HI adsorbed on Rh(111) precovered with 7.0 Cl per nm², 1.01 nm² cell
functional: rev-vdW-DF2
remark: an adsorbed state may be short-lived
nearest-neighbour I_ads–Rh_surf distance: 2.67 Å
adsorbate I–H bond length: 1.68 Å